Formula  System  Theory  Remark  Energy relative to the polar Pca21 film [meV per formula unit]
antipolar orthorhombic (Pbca) HfO2 doped with 6.25 cat.% Ti  clamped to the polar phase's (111) plane at -3% biaxial strain, in its own lowest orientation, one quasi-random Hf30Ti2O64 cell  r²SCAN  not checked against measurements  -28.0
tetragonal (P42/nmc) HfO2 with Ce on 6.25% of the cation sites  clamped to the polar phase's (001) plane at -1% biaxial strain, in its own lowest orientation, one quasi-random Hf30Ce2O64 cell  HSE06 on r2SCAN+rVV10 geometries  the same calculation in r2SCAN+rVV10 missed its lab check  62.2
polar orthorhombic (Pca21) ZrO2 with Ca on 3.12% of the cation sites and compensating vacancies on 1.56% of the O sites  clamped to the polar phase's (111) plane at -2% biaxial strain, in its own lowest orientation, one quasi-random Zr31CaO63 cell  PBEsol  not checked against measurements  0.0
Hf0.5Zr0.5O2:Al (6.25 cat%) in the monoclinic P21/c phase with compensating V_O on 1.56% of sites  clamped to the polar phase's (001) plane at -2% biaxial strain, in its own lowest orientation, one quasi-random Hf15Zr15Al2O63 cell  r2SCAN+rVV10  not checked against measurements  -23.8
vacancy-compensated Ba-doped ZrO2 in the antipolar Pbca structure, 3.12% Ba on cation sites, 1.56% V_O on O sites  clamped to the polar phase's (001) plane at -3% biaxial strain, in its own lowest orientation, one quasi-random Zr31BaO63 cell  r²SCAN  not checked against measurements  -78.3
tetragonal P42/nmc ZrO2 with Sr substituting 3.12% of the cation sites and charge-compensating vacancies on 1.56% of the O sites  clamped to the polar phase's (001) plane at -2% biaxial strain, in its own lowest orientation, one quasi-random Zr31SrO63 cell  r²SCAN  the same calculation in r2SCAN+rVV10 missed its lab check  18.1
ZrO2, o-phase, Pbca, antipolar  clamped to the polar phase's (111) plane at -2% biaxial strain, in its own lowest orientation  LDA  not checked against measurements  -18.9
polar orthorhombic (Pca21) Hf0.5Zr0.5O2 with Mg on 3.12% of the cation sites and compensating vacancies on 1.56% of the O sites  clamped to the polar phase's (001) plane at +2% biaxial strain, in its own lowest orientation, one quasi-random Zr16Hf15MgO63 cell  HSE06 on r2SCAN+rVV10 geometries  not checked against measurements  -13.0
polar orthorhombic (Pca21) ZrO2 with Al on 6.25% of the cation sites and compensating vacancies on 1.56% of the O sites  clamped to the polar phase's (111) plane at -1% biaxial strain, in its own lowest orientation, one quasi-random Zr30Al2O63 cell  LDA  not checked against measurements; the polar phase is strongly distorted; the best-oriented polar phase is strongly distorted  0.0
ZrO2 in the tetragonal P42/nmc phase with 6.25% cerium substitution on the cation sublattice  clamped to the polar phase's (111) plane at +3% biaxial strain, in its own lowest orientation, one quasi-random Zr30Ce2O64 cell  r2SCAN+rVV10  this method missed its lab check; the tetragonal cell is distorted, and is tetragonal only on average  -3.6
monoclinic (P21/c) HfO2 with Ba on 3.12% of the cation sites and compensating vacancies on 1.56% of the O sites  clamped to the polar phase's (001) plane at 0% biaxial strain, in its own lowest orientation, one quasi-random Hf31BaO63 cell  HSE06 on r2SCAN+rVV10 geometries  not checked against measurements  -42.2
tetragonal P42/nmc Hf0.5Zr0.5O2  clamped to the polar phase's (001) plane at -2% biaxial strain, in its own lowest orientation, one quasi-random Hf16Zr16O64 cell  HSE06 on r2SCAN+rVV10 geometries  the same calculation in r2SCAN+rVV10 missed its lab check  43.1
tetragonal P42/nmc Hf0.5Zr0.5O2 with Sc substituting 6.25% of the cation sites and charge-compensating vacancies on 1.56% of the O sites  clamped to the polar phase's (111) plane at +2% biaxial strain, in its own lowest orientation, one quasi-random Hf15Zr15Sc2O63 cell  r2SCAN+rVV10  this method missed its lab check; the tetragonal cell is distorted, and is tetragonal only on average  16.7
tetragonal P42/nmc HfO2 with Ca substituting 3.12% of the cation sites and charge-compensating vacancies on 1.56% of the O sites  clamped to the polar phase's (111) plane at +3% biaxial strain, in its own lowest orientation, one quasi-random Hf31CaO63 cell  r2SCAN+rVV10  this method missed its lab check; the tetragonal cell is distorted, and is tetragonal only on average  14.4
HfO2, o-phase, Pbca, antipolar  clamped to the polar phase's (011) plane at -1% biaxial strain, in its own lowest orientation  r2SCAN+rVV10  not checked against measurements  -22.5
tetragonal (P42/nmc) Hf0.5Zr0.5O2 with Ge on 6.25% of the cation sites  clamped to the polar phase's (001) plane at +2% biaxial strain, in its own lowest orientation, one quasi-random Hf15Zr15Ge2O64 cell  PBEsol  the same calculation in r2SCAN+rVV10 missed its lab check; the tetragonal cell is distorted, and is tetragonal only on average  -10.4